First-principles data

## Mg₄Dy₆PdNi₁₂ in Im3̄m, #229
DFT (PBE) results
formation energy: -0.41 eV per atom